First-principles data

## GeSi3C3Sn (P3m1), Sb substituting for Si (next to 3 C), 1 in 12
DFT-LDA results
density of states within about 0.4 eV of the Fermi energy: 0.182 states/eV per atom

## fcc Zn
RPBE results
density of states within about 0.4 eV of the Fermi energy: 0.319 states/eV per atom

## NiCoTi2Si2 (Pmn21, no. 31), neutral V_Si center (next to 1 Co, 3 Ni and 5 Ti), 24-atom cell
r2SCAN meta-GGA results
remark: doubtful: the average over energy may be far from the value at the Fermi level itself, and can even change the other way
density of states within about 0.4 eV of the Fermi energy: 0.741 states/eV per atom

## Ba2CuO2Se (P4/mmm), P substituting for O, 1 in 8
WC results
remark: doubtful
density of states within about 0.4 eV of the Fermi energy: 0.318 states/eV per atom